crystal & symmetry & functional & remark & enthalpy of formation [eV atom⁻¹] \\
\hline
C$_{13}$H$_9$BrN$_2$O$_2$Te & P2$_1$/c, no. 14 & rVV10 & - & -0.1 \\
La$_4$GeAsSe$_2$ & P2/m, no. 10 & HSE & doubtful: it includes the strain energy of another functional's geometry & -1.9 \\
Ti2TaRu3 & Cmmm & DFT-LDA & doubtful: it includes the strain energy of another functional's geometry & -0.6 \\
Zn$_3$Sn$_2$Te$_2$O$_3$ & P1, no. 1 & DFT-LDA & doubtful: it includes the strain energy of another functional's geometry & -0.9 \\